Simulation summary

LiCu2TaSe4 (space group P-42m), Hf substitutional on Ta (Hf_{Ta}), sublattice concentration 1/4
functional: MACE-MPA-0+D3(BJ) (machine-learned potential)
ΔE_sub: -0.25 eV

B3Si (space group Imma), vanadium substitutional on Si (site 1 of 2), sublattice concentration 1/8
functional: MACE-MPA-0 (machine-learned potential)
ΔE_sub: 1.67 eV